Calculated properties

a-HfLuOxNy (Hf:Lu = 75:25, O:N = 50:50)
functional: r2SCAN+rVV10
remark: a learned potential made the glass
mass density: 10.06 g/cm3
elastic modulus: 166 GPa
average coordination number of the cations: 5.80
mean bond length: 2.173 Å
energy of formation: -2.71 eV atom⁻¹

amorphous Ga52Si28W20 oxide
functional: r2SCAN meta-GGA
remark: a learned potential made the glass
low-frequency dielectric constant: 7.55

amorphous Ti69Bi26La5 oxide
functional: r2SCAN+rVV10
remark: a learned potential made the glass
mass density: 5.511 g/cm3
elastic modulus: 91.1 GPa
average coordination number of the cations: 5.77
mean bond length: 2.087 Å
energy of formation: -2.89 eV atom⁻¹

amorphous Ta48Hf26Al15Nb11 oxide
functional: r2SCAN meta-GGA
remark: a learned potential made the glass
low-frequency dielectric constant: 15.9

a-As0.5Te0.5
functional: r2SCAN+rVV10
remark: a learned potential made the glass
mass density: 5.349 g/cm3
elastic modulus: 20.0 GPa
average CN: 2.55
energy of formation: 0.122 eV atom⁻¹

a-Si0.79P0.21O2.105
functional: r2SCAN+rVV10
remark: a learned potential made the glass
mass density: 2.370 g/cm3
elastic modulus: 67.8 GPa
average coordination number of the cations: 4.02
mean bond length: 1.606 Å
energy of formation: -2.81 eV atom⁻¹

amorphous Si80La20 oxynitride with 30% N
functional: HSE06 hybrid DFT
remark: a learned potential made the glass
theoretical bandgap energy with band tails included: 4.36 eV

a-Si0.56B0.34P0.1O1.88
functional: r2SCAN+rVV10
remark: a learned potential made the glass
mass density: 2.061 g/cm3
elastic modulus: 43.7 GPa
average coordination number of the cations: 3.67
mean bond length: 1.541 Å
energy of formation: -2.75 eV atom⁻¹

amorphous Ge63Pb37 oxide
functional: r2SCAN+rVV10
remark: a learned potential made the glass
mass density: 5.759 g/cm3
elastic modulus: 39.0 GPa
average coordination number of the cations: 4.56
mean bond length: 2.081 Å
energy of formation: -1.64 eV atom⁻¹

a-As5S40Se55
functional: r2SCAN meta-GGA
remark: a learned potential made the glass
low-frequency dielectric constant: 7.57

amorphous Si17Te55Se28
functional: r2SCAN with HSE06's shift
remark: a learned potential made the glass; this method failed a lab check: Tauc gap, between like materials
theoretical band gap energy by the Tauc method: 0.835 eV

a-AlSiOxNy (Al:Si = 50:50, O:N = 94:6)
functional: r2SCAN meta-GGA
remark: a learned potential made the glass
low-frequency dielectric constant: 6.21